Calculated properties

Crystal  Space group  Functional  Calculated E_gap [eV]
rhombohedral magnesium hafnate (MgHfO3)  R-3, #148  HSE06  6.8
hexagonal B6C3Th2Y  P6/mmm, #191  r2SCAN  0.0
La2SnTe  C2/c  r2SCAN  0.0
orthorhombic Cd2SSe2Zn  Cmc21, #36  HSE06  2.0